Computed values

At the r2SCAN meta-GGA level, Sc3MgIn4 in I4/mmm, tetragonal shows a r2SCAN work of adhesion to Al(001) of 2.15 J m-2 and a wetting ratio with the aluminum (001) surface calculated using the r²SCAN meta-GGA of 1.001.